First-principles data

Sc5AlN6 [Pmmm], neutral O interstitial, 48-atom cell, from the pure elements / PBEsol / ΔE_f: -0.09 eV
Mg₄CdZnSe₆ [P2/m], Cuᵢ (q = 0), supercell size: 48 atoms, reference: pure elements / r2SCAN+D3(BJ)+SOC (remark: doubtful: it includes the strain energy of another functional's geometry) / ΔE_f: 0.99 eV
Mg15Sb [P-6m2], neutral Mg vacancy (site 5 of 5), 48-atom cell, Sb-rich / vdW-DF-cx (remark: doubtful: it includes the strain energy of another functional's geometry) / ΔE_f: 0.71 eV
La₂IrNi₄Sb₃ [P-4m2], V_Ni (q = 0) (site 1 of 3), supercell size: 30 atoms, reference: pure elements / PBEsol / ΔE_f: 0.38 eV